Simulation summary

Within HSE06, the complex formed by zirconium incorporated on the silicon sublattice and a vacant oxygen site in low quartz (SiO2) (charge +1, spin 1/2, about C1 symmetry, nucleus: O with 2 Si at 1.61 Å, 3.77 Å from the atom with the most spin) (remark: this charge is never the stable one) is found to have an isotropic ¹⁷O HFCC of -2.22 MHz, an anisotropic part b of the ¹⁷O hyperfine interaction (A∥ = a_iso + 2b) of -0.53 MHz, a quadrupolar coupling constant χ of oxygen-17 of -5.17 MHz, a η of 0.27, a Voronoi atomic spin population ρ of 0.004 electrons and a site-projected net spin of p character (PAW sphere) of 0.002 electrons.